Computed values

* Cu2In (I4/mmm): SOGGA11 computed bandgap 0.00 eV
* Ag4NiAu (P4/mmm), on the lattice of Rh4NiAu: DFT-PBEsol N(E) within ~0.2 eV of E_F 0.386 states/eV per atom
* Li3Te (Pm-3m): DFT-HSE06 N(E) within ~0.2 eV of E_F 0.136 states/eV per atom
* Y2ZrN3 (C2/m): DFT-r2SCAN unit-cell parameter a 5.843 Å, b 10.16 Å, c-axis length 3.361 Å, calculated density 6.330 g cm⁻³, average distance from each atom to its closest neighbor 2.344 Å, average nearest-neighbor distance around Zr (CN = 6) 2.332 Å
* AuCu2Ag (Pmmm): DFT-PBEsol mean Fermi velocity ⟨v_F⟩ 10.20 10⁵ m/s, shear modulus (VRH average) 40.28 GPa, Hill-averaged Young's modulus 111.1 GPa, ħω_p (directional average) 7.963 eV, product of resistivity and electron mean free path, averaged over directions 8.594 10⁻¹⁶ Ω m², polycrystalline Poisson's ratio ν (Hill average) 0.380
* Y2ZnIn (P4/mmm), +1.2% uniaxial strain along [001]: MS0 mean atomic volume 24.5 Å³ per atom
* SnIrF6 (R-3): DFT-r2SCAN formation energy -1.93 eV per atom
* SrZnOTe (P6_3mc): SevenNet-l3i5 (machine-learned potential) mean atomic volume 24.0 Å³ per atom